With DFT-r2SCAN, we obtain for Li8TiS6 [P63cm] a total magnetic moment per atom of 0.00 Bohr magnetons per atom.
Calculations on CsAg$_3$Se$_2$ [C2/m] with r2SCAN+rVV10 yield an enthalpy of formation of -0.53 eV per atom.
With r2SCAN+rVV10, we obtain for NaSn$_3$Te$_4$ [Cmmm] a theoretical density of 6.01 g cm⁻³, an energy above the lowest-energy combination of other phases of 10 meV atom⁻¹, a cohesive energy of the solid of 3.13 eV per atom and a DOS at the Fermi level of 0.43 per eV per atom.
With DFT-r2SCAN, we obtain for the (310) surface of Mg$_2$Ga$_5$ [I4/mmm] a surface energy γ of 0.79 J/m^2.
Calculations on CrNi6Sn [P4/mmm] with DFT-r2SCAN yield an elastic shear modulus of 87 GPa and a Young's modulus of 226 GPa.
Calculations on HfAs2 [Pnma] with DFT-r2SCAN yield a theoretical density of 9.66 g cm⁻³, an energy above the lowest-energy combination of other phases of -29 meV atom⁻¹, a cohesive energy of the solid of 4.88 eV per atom and a DOS at the Fermi level of 0.09 per eV per atom.
Calculations on LaSeF [P6$_3$/mmc] (temperature: 300) with Boltzmann equation in PET-MAD, on a structure that the potential relaxed and DFT didn't yield an average κ$_L$ at 300 K (MLIP, BTE) of 4.16 W/(m·K), a largest principal value of the lattice thermal conductivity tensor at 300 K (machine learning interatomic potential, phonon BTE) of 4.38 W/(m·K), a LTC in the most thermally resistive direction at 300 K from the phonon Boltzmann equation with MLIP force constants of 3.74 W/(m·K), a ratio of κ$_L$ along the most conductive direction to that along the least conductive at 300 K (Boltzmann transport, ML interatomic potential) of 1.17, a mean phonon thermal conductivity κ$_{ph}$ at 300 K for isotopically pure material (Boltzmann transport, machine-learned force field) of 4.24 W/(m·K) and a mode-averaged relative phonon linewidth ⟨Γ/ω⟩ (MLFF + BTE, 300 K) of 1.62 %.
Calculations on Fe$_2$P$_2$O$_7$ [P$\bar{1}$] with r2SCAN+U yield a bulk modulus of 110 GPa.